DFT results

crystal & symmetry & method & result \\
\hline
Mg$_3$Ni$_{20}$P$_6$ & Fm$\bar{3}$m, cubic & r²SCAN & elastic stiffness constant C$_{11}$ 296 GPa; elastic stiffness constant C$_{12}$ 136 GPa; elastic stiffness constant C$_{44}$ 68.2 GPa \\
YTiCo$_2$ & P4/mmm, tetragonal & r²SCAN & wavelength of the dip in reflectivity 660 nm; reflectance at the dip 51 % \\
Y2Hf2Sn2N & I4/mmm & r²SCAN & average atomic basin volume of yttrium from Bader analysis 17.6 Å^3; average atomic basin volume of hafnium from Bader analysis 15.8 Å^3; average atomic basin volume of tin from Bader analysis 37.4 Å^3; average atomic basin volume of nitrogen from Bader analysis 13.0 Å^3 \\
Ti$_6$ZnC & R$\bar{3}$, rhombohedral & r²SCAN & g(E$_F$) 0.86 per eV per atom \\
monoclinic Cd1 Ce1 Na2 O4 & P2/m, #10 & r²SCAN & zz component of the Ce electric-field-gradient tensor in its principal axis system 14.8 ×10²¹ V/m²; η$_Q$(Ce) 0.14; zz component of the Cd electric-field-gradient tensor in its principal axis system 4.29 ×10²¹ V/m²; η$_Q$(Cd) 0.44 \\
Ti2AuZn6 & Cmmm & r²SCAN & smallest zinc–zinc separation d$_{min}$ 2.38 angstrom; nearest-neighbour Au–Zn distance 2.56 angstrom; nearest-neighbour Ti–Zn distance 2.78 angstrom \\
HgRuBr6 & C2/m & r2SCAN+rVV10 shifted to the HSE06 gap & calculated offset of the absorption onset above the band gap 0.16 eV; photon energy at which the direct absorption coefficient reaches 10 μm⁻¹ 1.87 eV; direct-transition absorption coefficient α(589 nm) 30 per μm; ideal solar cell efficiency η (thickness L = 0.5 μm, direct absorption) 26.8 % \\
Sc$_3$Ag$_4$Ge$_4$ & Immm, orthorhombic & r²SCAN & ratio of absorption cross-section to particle volume for a small sphere suspended in water at wavelengths of 400 to 700 nm 12 μm²/μm³; ratio of absorption cross-section to particle volume for a small sphere suspended in water at wavelengths of 700 to 1350 nm 4.8 μm²/μm³ \\